Calculated properties

r2SCAN+U+rVV10 run on MnCl [I4/mmm, tetragonal] finished: magnetic moment per atom = 0.00 Bohr magnetons per atom